Q: What does r²SCAN give for the lanthanum yttrium sulfide La2YS3 (I4/mmm, No. 139)?
A: The volume is 24 Å³ per atom.